First-principles data

Compound  Case  Functional  Remark  Common logarithm of the barrier-crossing rate coefficient in s⁻¹ at 100 °C  Common logarithm of the barrier-crossing rate coefficient in s⁻¹ at 200 °C  Common logarithm of the barrier-crossing rate coefficient in s⁻¹ at 300 °C  Common logarithm of the barrier-crossing rate coefficient in s⁻¹ at 400 °C
a-SiO₂ surface with an areal OH density of 4.1 × 10¹⁴ cm⁻²  reaction O-H* + O-SiHMe(OEt)* → (O)2SiHMe* + EtOH (later ligand exchange; following O-H* + SiHMe(OEt)2 → O-SiHMe(OEt)* + EtOH; the grafted Si is bonded to one O of the surface), 1.45 nm² surface cell  transition-state theory on HSE06-D3(BJ)//r2SCAN+rVV10 with a ωB97M-V cluster correction  r2SCAN+rVV10 missed its lab check on barriers; one patch of a glass that a learned potential made; the reference surface relaxed to a lower form  -7.6  -3.6  -0.9  0.9